First-principles data

Within r2SCAN, B_Ga-Mg_Ga in ZB gallium arsenide (charge -1, Cs symmetry, local vibrational mode: the 2nd highest of 6) is found to have a fraction of the mode's kinetic energy localized on the defect's B atom of 0.94, a squared amplitude of the normalised mass-weighted eigenvector on one As atom at a distance of 2.15 Å from the defect B of 0.02 and a tilt of the defect B atom's oscillation direction away from ⟨100⟩ of 9 deg.
Within DD-RSH-CAM, the Ag_Al defect in ordered Ga0.25Al0.75P (space group P-43m) (an ordered alloy) is found to have a ZPL position for electron capture by a center of charge -1 of 1.18 eV, a Franck-Condon shift dFC for capture of an electron by a center of charge -1 of 0.19 eV, a ⟨ħω⟩ (e⁻ capture, initial q = -1) of 34 meV, a lower bound on the electron–phonon coupling strength (Huang–Rhys S) for electron capture at defect charge -1 of 5.5, a classical NMP barrier (e⁻ capture, initial charge state -1) of 1.32 eV and a PL peak position for radiative electron capture by the -1 charge state of 0.99 eV.
the reaction Al(hfac)Cl* → Al(hfac)* + Cl* on Al/Cu-terminated η2-CuAl(001) (axes b < c < a) (hfac: hexafluoroacetylacetonate) was studied in optB88-vdW//rev-vdW-DF2 (remark: the same calculation in rev-vdW-DF2 missed its lab check), where its activation energy from the adsorbed reactant equals 0.62 eV.
Within PBEsol on HSE06 geometries, N on Si's site with added H (charge 0; 3.2 Å into the Si0.75Ge0.25 from the Si0.75Ge0.25/SiO2 interface at the channel's upper face; nearest its centre are H at 1.0 Å, N at 1.0 Å and Si at 2.1 Å) in a stack of HfO2/SiO2 gate stack on Si0.75Ge0.25(001) biaxially strained to Si (remark: atoms' shifts narrowly missed their lab check; one small model of the interface; the alloy is an ordered stand-in) is found to have a defect-induced Si 2p core-level binding energy shift (initial-state approximation, single atom at 3.8 Å from the defect centre, higher-valued of 2 groups there) of 0.19 eV, a defect-induced initial-state Si 2p binding-energy shift averaged over 2 atoms 3.9 Å from the defect center of -0.18 eV, a defect-induced initial-state Si 2p core-level shift for one atom 4.1 Å from the defect center of -0.04 eV, a defect-induced initial-state Si 2p core-level shift for one atom 4.2 Å from the defect center of -0.10 eV, an initial-state Si 2p BE shift due to the defect for the atom with the lower of 2 distinct values 4.4 Å from its center of -0.06 eV and a defect-induced Si 2p core-level binding energy shift (initial-state approximation, single atom at 4.4 Å from the defect centre, higher-valued of 2 groups there) of 0.02 eV.
Within HSE06, the Ru_Zr defect in monoclinic zirconia (space group P21/c) (charge -3, spin 1/2, about C1 symmetry, nucleus: Zr with 7 O at 2.01 to 2.30 Å and 1 Ru at 2.79 Å, 2.79 Å from the atom with the most spin) (remark: hardly checked against measurements for such a metal; this charge is never the stable one; the isotropic part is numerically unsure by about 3 MHz; the isotropic part lacks core polarization) is found to have an a_iso(⁹¹Zr) of 1.59 MHz.
Within HSE06 on r2SCAN geometries, an O atom (bonded to 1 In and 2 Ga; to 1 In, 2 Ga and 1 Zn without the defect; 3.29 Å from the defect) at an O vacancy with one H 2.3 Å away (charge +1; as H on metal; the missing O was bonded to 1 In, 1 Ga and 1 Zn; the metals nearest to the vacant site are In at 2.1 Å, Zn at 2.4 Å, Ga at 3.3 Å, In at 3.5 Å and Zn at 3.7 Å) in amorphous InGaZnO4 of low density (5.24 g/cm³) (remark: such values missed their lab check; a learned potential made the glass; includes a lasting rearrangement of the glass) is found to have an oxygen-17 quadrupolar coupling C_Q of 4.28 MHz.
Within rev-vdW-DF2//r2SCAN+rVV10, the etch reaction 1/2 Y2O3(s) + 3 HCl(g) + N2H4(g) → YCl3(N2H4)(g) + 1.5 H2O(g) of Y2O3(s) (space group Ia-3) (remark: only r2SCAN+rVV10 has a lab check's verdict) is found to have a net reaction energy per atom removed of -0.31 eV.
the reaction SiH2I2* → SiHI2* + H* on Ni/Si-terminated NiSi(111) precovered with 7.8 Ni per nm² (1.16 nm² cell) was studied in harmonic transition-state theory on r2SCAN+rVV10//rev-vdW-DF2 (remark: the same calculation in rev-vdW-DF2 missed its lab check on clean surfaces' barriers; the surface itself rearranges; an adsorbate has partly split; an adsorbed state may be short-lived; it may split as it lands; the path may rise further; only an estimate, as no saddle converged; further bonds break past the saddle), where its lg(k_fwd/s⁻¹) at 200 °C equals 10.8, its lg(k_fwd/s⁻¹) at 300 °C equals 11.2 and its lg(k_fwd/s⁻¹) at 400 °C equals 11.5.
Cleavage on the (001) plane of TiO2 (space group I41/amd) (anatase structure, cut between atomic planes 1.58 Å apart, with O outermost on both sides) was studied in r2SCAN, where its rigid decohesion energy at an opening of 1.05 Å equals 1.964 J/m^2, its rigid decohesion energy at an opening of 1.4 Å equals 2.280 J/m^2, its rigid decohesion energy at an opening of 1.9 Å equals 2.509 J/m^2, its rigid decohesion energy at an opening of 2.6 Å equals 2.634 J/m^2, its rigid decohesion energy at an opening of 3.6 Å equals 2.680 J/m^2 and its decohesion energy for complete rigid separation equals 2.686 J/m^2.
Within ωB97M-V/SMD//B3LYP-D4, Si–Si bond cleavage in the SiGe cluster model Si(OH)3-Si(GeH3)3 by OH⁻ in aqueous solution (3 further explicit waters, etchant at 1 mol/L, associative path) (remark: this method missed its lab check) is found to have a gas-phase electronic contribution to the activation free energy at 25 °C of 59.6 kJ/mol, a continuum solvation correction ΔΔG_solv to the free-energy barrier at 25 °C of -5.8 kJ/mol, a zero-point vibrational energy (ZPVE) contribution to the Gibbs energy of activation at 25 °C of -2.5 kJ/mol, a thermal enthalpy contribution to the Gibbs free energy of activation at 25 °C of -1.6 kJ/mol and an activation entropy term −TΔS‡ at 25 °C of 4.7 kJ/mol.
Within binary-encounter-Bethe (BEB) theory on G0W0 levels//ωB97X-D3(BJ), gaseous AlPhCl2 (name: dichloro(phenyl)aluminium) (remark: not checked against measurements) is found to have a rate coefficient for ionization by electron impact (Maxwell–Boltzmann distribution, k_BT_e = 2 eV) of 5.9e-16 m³/s, a rate coefficient for ionization by electron impact (Maxwell–Boltzmann distribution, k_BT_e = 3 eV) of 4.9e-15 m³/s, a rate coefficient for ionization by electron impact (Maxwell–Boltzmann distribution, k_BT_e = 5 eV) of 3.2e-14 m³/s and a rate coefficient for ionization by electron impact (Maxwell–Boltzmann distribution, k_BT_e = 10 eV) of 1.7e-13 m³/s.
Within r2SCAN, Mn at the coincidence interface between Rh(111) and bcc Ta(110) (one solute atom per 0.75 nm², matched at 6:5 surface cells, rotated by 19.5°, Ta strained by -0.4% and -2.4%) (remark: this method missed its lab check; an idealized interface, with no sites tried inside the Ta; the host has moments that may be an artifact; the conductor would break within itself first) is found to have a Rice-Wang change in cleavage work per impurity atom (negative when embrittling), impurity left on the Ta side of the cleaved interface of 0.99 eV and a change in work of separation per unit area (solute on the Ta fracture surface) of 0.21 J/m^2.
Within RPBE on rescaled r2SCAN geometries, F bound to the C vacancy in niobium carbide (space group Fm-3m) (F next to 6 Nb and 12 C, including the vacancy's formation, F taken from F2 gas, removed C referred to the pure element) (remark: not checked against measurements; the defect's cell may have distorted, which slightly raises its energy) is found to have an energy of solution ΔE_sol (ZPE not included) of -1.98 eV and a ΔE_sol (with r2SCAN ZPE correction) of -1.97 eV.
gaseous AlMe2(nBu) (name: butyldimethylaluminium) was studied in G0W0@ωB97X-D3(BJ)//ωB97X-D3(BJ) (remark: not checked against measurements), where its binding energy of the occupied level numbered 2 from the HOMO, degenerate sets counted once equals 9.9 eV, its binding energy of the occupied level numbered 3 from the HOMO, degenerate sets counted once equals 11.8 eV, its binding energy of the occupied level numbered 4 from the HOMO, degenerate sets counted once equals 12.1 eV, its binding energy of the occupied level numbered 5 from the HOMO, degenerate sets counted once equals 12.9 eV, its binding energy of the occupied level numbered 6 from the HOMO, degenerate sets counted once equals 13.1 eV and its binding energy of the occupied level numbered 7 from the HOMO, degenerate sets counted once equals 13.5 eV.
the gas-phase oxidative addition Ru(dmbd)(CO)2 + H2S → RuH(dmbd)(SH)(CO)2 (dmbd: 2,3-dimethylbutadiene) was studied in transition-state theory with Eckart tunneling on PW6B95-D3(BJ)//ωB97X-D3(BJ) (remark: the same calculation in ωB97M-V missed its lab check on rates; overstated, as the saddle lies below the reactants; may be far slower at low pressure), where its common logarithm of the high-pressure limiting rate coefficient in cm³ molecule⁻¹ s⁻¹ at 100 °C equals -11.0, its common logarithm of the high-pressure limiting rate coefficient in cm³ molecule⁻¹ s⁻¹ at 200 °C equals -11.6, its common logarithm of the high-pressure limiting rate coefficient in cm³ molecule⁻¹ s⁻¹ at 300 °C equals -12.0 and its common logarithm of the high-pressure limiting rate coefficient in cm³ molecule⁻¹ s⁻¹ at 400 °C equals -12.3.
Within r2SCAN+rVV10 on rev-vdW-DF2 geometries, an ordered monolayer of the carboxylic acid C12H22O2 (R-COOH → RCOO* + ½ H2, R = undec-10-enyl) on pristine (110) face of NiAl (4.33 molecules per nm², 1 per cell) (remark: not checked against measurements) is found to have an average reaction energy per adsorbate (uncoated surface and gas as reference, negative = favourable) of -2.34 eV and a work function of the bare surface of 4.90 eV.